DFT results

Zn diffusing by the vacancy mechanism in cubic tungsten (space group Pm-3n, No. 223) (substitutional on the W site, paired with V_W) was studied in r²SCAN, where its Bader charge on Zn at the saddle point equals -0.15 e, its Zn magnetic moment at the saddle point equals 0 Bohr magnetons, its relaxation volume at the saddle point equals -8.5 Å³ and its shortest Zn-W interatomic distance at the saddle point equals 2.54 Å.
The Ca–La complex (Ca_Al–La_Al) in α-aluminum oxide (charge 0, spin 1/2, about C1 symmetry, nucleus: O with 2 Al at 1.87 to 1.92 Å, 1 O at 2.14 Å, 1 La at 2.18 Å and 1 Ca at 2.24 Å, 2.14 Å from the atom with the most spin) was studied in r2SCAN on HSE06 geometries (remark: in a test radical the isotropic part was over 25% off the all-electron value), where its ¹⁷O Fermi contact term equals -82.7 MHz and its uniaxial hyperfine constant b of the oxygen-17 nucleus (A∥ = a + 2b) equals -65.1 MHz.
An ordered monolayer of the alkyne C8H6 (R-C≡CH → RCC* + ½ H2, R = phenyl) on clean RuAl(110) surface was studied in rev-vdW-DF2 (remark: not checked against measurements; r2SCAN+rVV10's magnetism here may be an artefact; a small difference, which magnifies errors), where its ΔE per added molecule (3.19 → 3.99 molecules/nm², ΔE < 0 favorable) equals -2.9 eV.
An interstitial H atom (H_i) in molybdenite (molybdenum disulphide) (space group P6_3/mmc, No. 194) (total magnetic moment 1 μB for q = 0 and 0 μB for q = -1) was studied in r²SCAN (remark: such barriers missed their lab check, and real ones can be far lower), where its Marcus barrier for electron capture in charge state 0 equals 0.01 eV and its Marcus barrier for hole capture in charge state -1 equals 1.72 eV.